crystal	symmetry	case	theory	remark	formation energy E_f [eV]
TiMo₅Ir₂	P-4m2, no. 115	neutral Mo vacancy (V_Mo) (next to 2 Ti), pure-element reservoirs, 32-atom supercell	r²SCAN	-	2.02
NbW₇	R-3m, no. 166	neutral W-on-Nb antisite (W_Nb), Nb-rich limit, 32-atom supercell	GGA-PBEsol	-	0.30
Ca₂TiO₄	Fddd, no. 70	neutral Ca vacancy (V_Ca), pure-element reservoirs, 28-atom supercell	r²SCAN	-	10.23
Na₅H₄F	R-3m, no. 166	neutral interstitial Li (Liᵢ), pure-element reservoirs, 40-atom supercell	GGA-PBEsol	-	2.08
Cd₄ZnSeTe₄	I-4m2, no. 119	neutral Te-on-Cd antisite (Te_Cd) (next to 2 Se and 2 Te), pure-element reservoirs, 30-atom supercell	DFT-LDA	doubtful: it includes the strain energy of another functional's geometry	2.44
CrMnRuSb	F-43m, no. 216	neutral Cr vacancy (V_Cr), pure-element reservoirs, 32-atom supercell	GGA-PBEsol	doubtful	-0.53
ZnSnO₃	R32, no. 155	neutral Zn self-interstitial (Znᵢ), pure-element reservoirs, 40-atom supercell	GGA-PBEsol	doubtful	2.62
Hf6CuZn5	C2/m	neutral Hf vacancy (next to 1 Cu and 7 Zn), 24-atom cell, from the pure elements	HSE	doubtful: it includes the strain energy of another functional's geometry	1.73
SnZnSe₂	P6₃mc, no. 186	neutral Sn vacancy (V_Sn), pure-element reservoirs, 32-atom supercell	DFT-LDA	doubtful: it includes the strain energy of another functional's geometry	2.06
Y₆ScAlN₈	P2/m, no. 10	neutral N vacancy (V_N) (site 1 of 4), pure-element reservoirs, 32-atom supercell	SOGGA	doubtful: it includes the strain energy of another functional's geometry	2.70
Ti7CN6	C2/m	neutral N vacancy (site 1 of 3), 42-atom cell, from the pure elements	SG4	doubtful: it includes the strain energy of another functional's geometry	2.68
In₄S₂Se₃Te	-	neutral Se vacancy (V_Se) (site 2 of 3) in a sheet, pure-element reservoirs, 20-atom supercell	PBEsol+D3(BJ)	doubtful: it includes the strain energy of another functional's geometry	1.51
IrGe₂	Fm-3m, no. 225	neutral Ir vacancy (V_Ir), Ge-rich limit, 24-atom supercell	SevenNet-l3i5 (machine-learned potential)	-	0.56
Mo₃VTe₈	P-6m2, no. 187	neutral Mo vacancy (Vac_Mo) (site 1 of 2), pure-element reservoirs, 36-atom supercell	DFT-LDA	doubtful: it includes the strain energy of another functional's geometry	3.48
Cs₄O₅At	I4, no. 79	neutral O self-interstitial (Oᵢ), pure-element reservoirs, 30-atom supercell	DFT-LDA	doubtful: it includes the strain energy of another functional's geometry	2.02
BaZnCr2O8	R-3	neutral Zn vacancy, 48-atom cell, from the pure elements	r²SCAN	-	7.60
Y3O4Cl	Cmcm	neutral Cl vacancy, 32-atom cell, from the pure elements	r²SCAN	-	4.79
CoPd5As	P4/mmm	neutral Pd vacancy (12-fold site), 28-atom cell, from the pure elements	r²SCAN+rVV10	doubtful: it includes the strain energy of another functional's geometry	1.83
CaMg₂PAs	P3m1, no. 156	neutral P-on-As antisite (P_As), pure-element reservoirs, 45-atom supercell	r²SCAN	-	-0.01
SnGe5Si8	R3m	neutral Ge-on-Si antisite (site 1 of 8), 42-atom cell, from the pure elements	r²SCAN	-	-0.04
Zr₂TaS₆	-	neutral S vacancy (V_S) (next to 2 Ta and 1 Zr) in a sheet, pure-element reservoirs, 27-atom supercell	mBEEF	doubtful: it includes the strain energy of another functional's geometry	2.05
Ta₄WC₂N₃	P3m1, no. 156	neutral W vacancy (V_W), pure-element reservoirs, 40-atom supercell	r²SCAN	-	5.22
TaWIr₆	P-6m2, no. 187	neutral interstitial H (Hᵢ), pure-element reservoirs, 24-atom supercell	r²SCAN	-	0.93
Ir2Rh	P4/mmm	neutral Ir-on-Rh antisite, 54-atom cell, Ir-rich	MACE-MPA-0 (machine-learned potential)	-	-0.05